Calculated properties

a mean-field microkinetic model on optB88-vdW//rev-vdW-DF2 (worse than guessing on published processes) run on thermal Ir ALD on Ir(111) with (EtCp)Ir(COD) as the precursor and H2O2 as the co-reactant, doses: 10 Pa for 2 s then 100 Pa for 10 s, with 5 s purges, cod: 1,5-cyclooctadiene (remark: this model missed its lab check; the model has no sink for the precursor's carbon, so any that stays limits growth) finished: lowest temperature of the ALD window (scanned from 50 to 400 °C) = 300 °C
a mean-field microkinetic model on RPBE//rev-vdW-DF2 (worse than guessing on published processes) run on thermal ALD cycle [RhCl(CO)2]2/purge/NH3/purge/H2/purge for Rh growth on Rh(111), doses: 10 Pa for 2 s then 100 Pa for 10 s then 100 Pa for 10 s, with 5 s purges (remark: this model missed its lab check; the model has no sink for the precursor's carbon, so any that stays limits growth) finished: lowest temperature of the ALD window (scanned from 50 to 400 °C) = 75 °C
a mean-field microkinetic model on optB88-vdW//rev-vdW-DF2 (worse than guessing on published processes) run on thermal ALD of Ru on the Ru(0001) surface from cyclopentadienyl ethyl(dicarbonyl)ruthenium and O3, doses: 10 Pa for 2 s then 100 Pa for 10 s, with 5 s purges (remark: this model missed its lab check; the model has no sink for the precursor's carbon, so any that stays limits growth) finished: lowest temperature of the ALD window (scanned from 50 to 400 °C) = 250 °C
a mean-field microkinetic model on optB88-vdW//rev-vdW-DF2 (worse than guessing on published processes) run on thermal (plasma-free) ALD of Mo on Mo(110), MoCl5 + SiH4 chemistry, doses: 10 Pa for 2 s then 100 Pa for 10 s, with 5 s purges (remark: this model missed its lab check; some by-products' volatility is assumed; near this end, may be a numerical spike; near this end, the outcome rests on a by-product's vapour pressure, which is very unsure; near this end, a gap in growth may be false, as a full layer can jam in the model) finished: lowest temperature of the ALD window (scanned from 50 to 400 °C) = 100 °C